DFT results

Formula & Space group & System & Method & Remark & Result \\
\hline
MnCoB₈ & #10 & - & r2SCAN & - & G 208 GPa; Young's modulus (Y) 498 GPa \\
Ni8P8H & P1 & no spin & r2SCAN & - & formation energy from the elements -0.38 eV atom⁻¹ \\
In₁₄NbTe₁₄ & #2 & (101̄)-oriented surface & r²SCAN+rVV10 & perhaps lowered by a distortion & specific surface energy 0.40 J m-2 \\
LiSn₄Se₄S₄ & #216 & (210)-oriented surface & r2SCAN & - & electron work function 4.77 eV \\